DFT-r2SCAN run on m-HfO2, F-Nb pair (F_O–Nb_Hf) (remark: some electrons of F_O–Nb_Hf(-3) may be the host's own) finished: metastable triple acceptor level (3-/2-) above E_v = 4.61 eV